1. TiNb3Rh6Al2 (space group P-3m1): PET-OMat-S (machine-learned potential) G_VRH 16.94 GPa, Hill-averaged Young's modulus 49.35 GPa, elastic stiffness constant C11 246.8 GPa, elastic stiffness constant C12 207.3 GPa, elastic stiffness constant C13 130.0 GPa, elastic stiffness constant C33 287.2 GPa
2. Cu5Pt3 (space group P-6m2): r²SCAN (remark: doubtful) density of states within about 0.2 eV of the Fermi energy 0.349 states/eV per atom
3. Fe3Al (space group Fm-3m), under 2.5 GPa pressure: PBEsol (remark: without LO-TO splitting) highest Γ-point phonon frequency 376 1/cm
4. SrPbTi2O6 (space group P4/mmm): B3LYP computed energy gap 3.58 eV [experiment: Pb0.5Sr0.5TiO3 (alloy): optical gap = 3.55 eV (film)]